First-principles data

Al3 Ga5 N8 (Cm) (ordered, space group Cm, 58% unlike pairs) was studied in MS2 (remark: doubtful: it includes the strain energy of another functional's geometry), where its energy relative to the P3m1 ordering equals -3.050 meV/atom.
Au1 In3 (C2/m) ((001)-plane biaxial strain: -2.25%) was studied in PW91, where its N(E) within ~0.2 eV of E<sub>F</sub> equals 0.417 states/eV per atom and its average in-plane normal stress (+ tensile, − compressive) equals -0.930 GPa.
Cd1 Mg1 O5 Zn3 (R3m) was studied in DFT (r2SCAN), where its atomic volume equals 13 Å³ per atom.
S4 V1 W1 (P-6m2) was studied in rev-vdW-DF2 (remark: without LO-TO splitting), where its ω<sub>max</sub>(Γ) equals 422 1/cm.
Within PBE+U, Cr1 F1 O3 Te1 (P2<sub>1</sub>/c) is found to have a total magnetic moment per atom of 0.5 μ_B/atom.
Al1 O4 Ta1 (I4<sub>1</sub>/amd) was studied in DFT-PBEsol, where its calculated minimum direct band gap equals 3.953 eV.
Within PET-OMat-S (machine-learned potential), As2 In3 P1 (P3m1) is found to have an atomic volume of 29 Å³ per atom.
MnO2 (I4/m) (spins ferromagnetic) was studied in DFT (r2SCAN), where its a-axis lattice constant equals 9.725 Å, its unit cell dimension c equals 2.856 Å, its crystallographic density D<sub>x</sub> equals 4.276 g cm⁻³ and its mean NN distance equals 1.888 Å. When MnO2 (α, I4/m) is measured, a = 9.788, c = 2.865 Å and the density is 4.21 g/cm³.
Hf1 O8 Si2 Sn1 (P2) was studied in MACE-MPA-0+D3(BJ) (machine-learned potential), where its formation enthalpy equals -2.7 eV/atom.
Al1 As2 Ga1 (P3m1) (under 20 GPa pressure) was studied in HSE06@PBE, where its calculated minimum direct band gap equals 2.502 eV.
Al was studied in DFT-PBE (remark: doubtful), where its mean carrier speed at the Fermi energy equals 14.51 10⁵ m/s.
Within DFT (LDA), a two-dimensional crystal of Ga1 In1 Se3 (in-plane uniaxial ε = +2%, ⊥ shortest lattice translation, other dimensions kept constant) is found to have a calculated minimum direct band gap of 0.279 eV.